Computed values

crystal  space group  system  theory  remark  result
clean (111) surface of platinum  -  H2 adsorbed, 1.07 nm² cell  r2SCAN+rVV10  its electronic state is in doubt  shortest distance from the molecule's H to the surface's Pt 2.55 Å; q_Bader of the adsorbed molecule -0.01 e
gas-phase ion-pair formation e⁻ + MoCpH(CO) → MoCp(CO)⁺ + H⁻ + e⁻  -  -  ωB97M-V//ωB97X-D3(BJ)  not checked against measurements  thermochemical threshold Eth(0 K) 8.35 eV
amorphous In-Ga-Zn oxide (In:Ga:Zn = 1:1:2)  -  In atom (bonded to 6 O; 2.80 Å from the defect) at interstitial H (charge +1; as a hydroxyl; nearest metals Zn at 2.3 Å, In at 2.6 Å, In at 2.8 Å, Ga at 2.8 Å and Zn at 3.3 Å)  r²SCAN  not checked against measurements; a learned potential made the glass; without the cell's charged background, about 0.2 eV higher per unit of positive charge; with the core hole its sign may differ  In 1s BE shift (initial state only) vs. mean In BE of the defect-free film 0.06 eV; initial-state ΔBE(In 1s) vs. the same atom without the defect 0.34 eV
indium-doped bulk AlN in the graphite-like hexagonal phase (sheets held planar, 25% total doping on a cation basis, alternating doped and undoped sheets)  -  stress-free, Al36In12N48 cell  r2SCAN+rVV10  -  average QTAIM atomic charge of Al 2.51 e; average QTAIM atomic charge of In 1.68 e; average QTAIM atomic charge of N -2.30 e
monoclinic Ga2O3  -  Ag at an interstitial site (Ag_i), in the growth that favours it most, with chemical potentials relative to the elements of 0 eV for Ag  r2SCAN with HSE06 band edges  a lower state may be missing; an unsure finite-size correction; not checked against measurements  defect formation energy at the valence band maximum (q = +5) -0.45 eV; defect formation energy at the valence band maximum (q = +3) -0.60 eV
Mo  Im-3m, #229  free-standing (110) nanofilm (thickness 1.12 nm), 5 atomic layers, 300 K, current along [001]  r²SCAN  not checked against measurements  ballistic Landauer conductance per width 19.6 G₀/nm; conductance per unit cross-section in the ballistic limit 1.36 ×10¹⁵ S/m²; specific ballistic conductance (G/A) divided by its bulk value 1.10; CRTA conductivity divided by the bulk value at identical τ 0.967
Cu adatom on free-standing graphene with a 21.8° tilt grain boundary of pentagon-heptagon pairs  -  -  RPBE on r2SCAN+rVV10 geometries  not checked against measurements  through-sheet diffusion barrier from where the atom lands 5.16 eV
gas-phase DEA channel Ga(OH)3 + e⁻ → Ga(OH)2⁻ + OH  -  -  PBE0-D3(BJ)//ωB97X-D3(BJ)  not checked against measurements  thermochemical threshold Eth(0 K) 2.22 eV